A (110) slab of VRu (about 13 Å thick, with Pt for the outermost Ru) was studied in vdW-DF-cx, where its computed energy band gap equals 0.0 eV.